r2SCAN run on α-quartz silicon(IV) oxide (P3₂21), point defect Bᵢ, charge +3, atom: Si with 4 O at 1.56 to 1.74 Å, 2.4 Å from the defect finished: ground-state Bader charge of Si = 3.20 e, change in Si Bader charge relative to the perfect crystal = -0.03 e
r2SCAN on r2SCAN+rVV10 geometries run on amorphous Si3N4 with 4.3 NH2 and 4.3 NH per nm², surface Si atom (bonded to 3 N, and to O of the adsorbate; 1.4 Å below the adsorbate-free surface's top heavy atom) beside intact adsorbed RuO4, coverage 0.86 per nm² (remark: one small patch, and a learned potential made the glass; the surface is metastable, as it has a lower form; a bond of the surface opens) finished: Bader charge on Si in the ground state = 3.10 e, net Bader charge of the core-ionized silicon atom, core-hole charge included = 3.11 e
r2SCAN run on 4H-carborundum, Ge_Si-O_C, 4H polytype, charge 0, on the Si site with 4 C at 1.89 to 1.90 Å and the C site with 4 Si at 1.89 Å finished: Bader partial charge q on one silicon atom lying 3.5 Å from the defect center = 2.78 e, Bader partial charge q on one carbon atom lying 3.6 Å from the defect center = -2.71 e, mean Bader charge on 2 C atoms at 3.7 Å from the defect centre = -2.79 e, Bader partial charge q on one silicon atom lying 4.2 Å from the defect center = 2.78 e, Bader partial charge q on one silicon atom lying 4.8 Å from the defect center = 2.74 e
r2SCAN on r2SCAN+rVV10 geometries run on bare NiAl(110), Si atom (bonded to 2 H and 2 N, and to 2 Ni of the surface) of intact adsorbed SiH2(NMe2)2, coverage 1.08 per nm² finished: Bader charge on Si in the ground state = 2.22 e, net Bader charge of the core-ionized silicon atom, core-hole charge included = 1.31 e, adsorbate Bader electron gain in the core-hole state (overstates charge transfer) = 1.06